Task: estimate the CHGNet 0.3.0 (machine-learned potential) result for CuMnAs (space group #129) ((001) biaxial strain, ε∥ = -3%, ε⊥ = 0) (remark: not the ground state).
Answer: lowest optical phonon at the zone centre (negative if imaginary) 56.69 cm⁻¹

Q: What does PET-OMat-S (machine-learned potential) give for ordered Mg0.5Cd0.5S0.25Se0.5Te0.25 (space group #38)?
A: The shear modulus (Hill average) is 14.77 GPa, the Young's modulus (Hill average) is 39.74 GPa, the Poisson's ratio (Hill average) is 0.345, the longitudinal speed of sound in a polycrystal is 3.843 km/s, the transverse speed of sound in a polycrystal is 1.870 km/s and the elastic Debye temperature is 203.5 K.

Task: estimate the r2SCAN result for ordered CaZn1.5Cd0.5SeTe2 (space group #5) (remark: without LO-TO splitting).
Answer: top optical phonon 235 cm⁻¹

Q: What does PBEsol give for Ga4NP2As (space group #8) ((001) biaxial strain, ε = +2.4%)?
A: The energy relative to the unstrained cell is 10.55 meV/atom and the mean in-plane stress, positive in tension is 3.775 GPa.

Task: estimate the r2SCAN result for CoAl7 (space group #225) (same cell size and shape as CoPd7) (remark: doubtful).
Answer: spin polarisation near the Fermi level -2.86 %

Task: estimate the HSE12 result for SrPd7 (space group #225) (remark: without LO-TO splitting).
Answer: top optical phonon 213 cm⁻¹

Q: What does r2SCAN give for Nb6C3N (space group #146)?
A: The resistivity from phonons at 300 K (in the basal plane) is 103.8 μΩ cm, the resistivity from phonons at 300 K (along c) is 69.23 μΩ cm, the electron-phonon coupling constant λ is 1.004 and the electrons' mean free path at 300 K is 1.926 nm.

Q: What does vdW-DF-C09 give for NaLaTi2O6 (space group #146)?
A: The hole mass (harmonic mean over directions) is 2.541 m_e.